DFT results

formula & space group & theory & result \\
\hline
Li$_{3}$PaZr$_{2}$Se$_{6}$ & C2/m & DFT (r2SCAN) & enthalpy of formation -1.53 eV/atom \\
ferrous carbonate & C2/c & r²SCAN+U & valence-band hole effective mass at an angle of 14° to the reciprocal axis a* 11 m₀; hole effective mass along b 23 m₀ \\
C$_{14}$H$_{18}$HgI$_{2}$N$_{2}$ & P-1 & r²SCAN+rVV10 & 2p orbital population per C atom (occupied states) 2.9; VBM-referenced center of mass of the occupied C 2p partial DOS -4.64 eV; 5p orbital population per I atom (occupied states) 5.5; VBM-referenced center of mass of the occupied I 5p partial DOS -0.70 eV \\
Cs$_{2}$KNbBr$_{6}$ & C2/m & r²SCAN+rVV10 & Nb–Br nearest-neighbor distance 2.64 Å; K–Br nearest-neighbor distance 3.08 Å; Cs–Br nearest-neighbor distance 3.66 Å \\
Co3Ir & Imm2 & DFT (r2SCAN) & color coordinate L* 86; redness (a*) 1; colour coordinate b* -1; C* 1 \\
Na$_{4}$Sc$_{3}$RuO$_{8}$ & R-3m & hybrid DFT (HSE06) & magnitude of the largest Ru magnetic moment within atomic spheres 0.69 Bohr magnetons \\
C$_{4}$H$_{14}$MnN$_{8}$O$_{6}$ & P-1 & r²SCAN+rVV10 & logarithmic derivative of the magnetic moment with respect to volume -0.02; modulus of hydrostatic compression 15.7 GPa \\
C6H13Cl2CoN5O4 & P-1 & r²SCAN+rVV10 & 2p orbital population per N atom (occupied states) 3.2; VBM-referenced center of mass of the occupied N 2p partial DOS -5.74 eV; 1s orbital population per H atom (occupied states) 0.5; VBM-referenced center of mass of the occupied H 1s partial DOS -7.85 eV; 3p orbital population per Cl atom (occupied states) 5.7; VBM-referenced center of mass of the occupied Cl 3p partial DOS -2.31 eV \\